DFT results

rhombohedral In4GaP3As2 (space group R3m, rhombohedral), uniaxially strained by +3% along [11-20] | PBEsol | volume per atom: 25.7 Å³ per atom
NiAs-type BaO (space group P63/mmc, hexagonal) | rigid-ion Morse (force field) | volume per atom: 20.9 Å³ per atom